Calculations on an isolated sheet of WTe₂ with RPBE yield an ionization potential (IP) of 4.59 eV. With HSE06, we obtain for an isolated sheet of GeSb₂S₄ a theoretical lowest direct bandgap of 0.676 eV. Calculations on SnGeSiN₄ (Cm, #8) (+1% biaxial strain parallel to (001), zero out-of-plane strain) with PBEsol yield a hole conductivity effective mass (directional harmonic mean) of 0.654 mₑ, an E_strain of 3.491 meV atom⁻¹ and an average of the two in-plane principal stresses (tension taken as positive) of 5.524 GPa. With PBEsol, we obtain for PbVCSn (P3m1) a total magnetic moment per atom of 0.45 Bohr magnetons per atom.